[MACE-MPA-0 (machine-learned potential)] CuAgCdGeS₂Te₂ (space group P1, no. 1): ΔEf = -0.3 eV per atom
[PBEsol] ordered Mg₀.₅Hg₀.₅O (space group C2/c, no. 15): ΔEf = -1.5 eV per atom
[PET-MAD-S 1.6+D3(BJ) (machine-learned potential)] TeAsCl (space group P6₃mc, no. 186): ΔEf = -0.4 eV per atom
[MS1] TaMoIr₂ (space group Pmmm, no. 47) (remark: doubtful: it includes the strain energy of another functional's geometry): ΔEf = -0.5 eV per atom
[PBEsol] In2CuGa3O6 (space group C2/m): ΔEf = -1.4 eV per atom
[OFR2] Ti₃Nb (space group Amm2, no. 38): ΔEf = 0.1 eV per atom
[SevenNet-l3i5 (machine-learned potential)] Li₂CuGaF₆ (space group C2/m, no. 12): ΔEf = -2.4 eV per atom
[TM] MnNi₇ (space group Fm3̄m, no. 225) (remark: doubtful: it includes the strain energy of another functional's geometry): ΔEf = -0.1 eV per atom